DFT results

CaCuSn (Imm2) (DFT-r2SCAN optimised structure, a0 < c0 < b0) was studied in HSE06, where its product ρλ of resistivity and mean free path (constant mean free path, along a) equals 16.8 ×10⁻¹⁶ Ω m², its product ρλ of resistivity and mean free path (constant mean free path, along b) equals 39.0 ×10⁻¹⁶ Ω m², its product ρλ of resistivity and mean free path (constant mean free path, along c) equals 39.8 ×10⁻¹⁶ Ω m² and its product ρλ of resistivity and mean free path (constant mean free path, from the conductivity's mean over directions) equals 27.2 ×10⁻¹⁶ Ω m².
Within LAK, MoB (I4₁/amd) (remark: not checked against measurements) is found to have a product ρλ of resistivity and mean free path (constant mean free path, along a) of 9.18 ×10⁻¹⁶ Ω m², a product ρλ of resistivity and mean free path (constant mean free path, along c) of 14.1 ×10⁻¹⁶ Ω m² and a product ρλ of resistivity and mean free path (constant mean free path, averaged over directions) of 10.4 ×10⁻¹⁶ Ω m².
Within TASK, YPt2Si2 (I4/mmm) (remark: not checked against measurements; the lattice has imaginary phonons at 295 K in one or more functionals) is found to have a product ρλ of resistivity and mean free path (constant mean free path, along a) of 12.8 ×10⁻¹⁶ Ω m², a product ρλ of resistivity and mean free path (constant mean free path, along c) of 9.06 ×10⁻¹⁶ Ω m² and a product ρλ of resistivity and mean free path (constant mean free path, averaged over directions) of 11.3 ×10⁻¹⁶ Ω m².
Within r²SCAN + spin-orbit coupling, MoPt2-type WPt₂ (remark: not checked against measurements) is found to have a product ρλ of resistivity and mean free path (constant mean free path, along a) of 5.20 ×10⁻¹⁶ Ω m², a product ρλ of resistivity and mean free path (constant mean free path, along b) of 11.8 ×10⁻¹⁶ Ω m², a product ρλ of resistivity and mean free path (constant mean free path, along c) of 23.7 ×10⁻¹⁶ Ω m² and a product ρλ of resistivity and mean free path (constant mean free path, averaged over directions) of 9.39 ×10⁻¹⁶ Ω m².